DFT results

Calculations on a C atom (in C5H15N2Si; bonded to 3 H and N; one of 4 alike) of the adsorbed product of the step O-H* + SiMe2(NMe2)2 → O-SiMe(NMe2)2* + CH4 on α-cristobalite SiO2(101) with 4.9 single silanols per nm² (coverage 0.61 per nm²) with HSE06 ΔSCF on r2SCAN+rVV10 geometries (remark: its lab check passed, but had no case like this; the product may have lower forms) yield a C 1s binding energy (referenced to the vacuum level of the adsorbate-free surface, calibrated to one measured line) of 291.12 eV.